Calculated properties

tetragonal ordered CaS$_{0.5}$Te$_{0.5}$ (P4/mmm) by DFT (r2SCAN) -> volume 28.2 Å³ per atom
trigonal ordered ZrPtSe$_{3.5}$Te$_{0.5}$ (P3m1), under uniaxial strain of +1% in the [1$\bar{1}$00] direction by rVV10 -> volume 24.8 Å³ per atom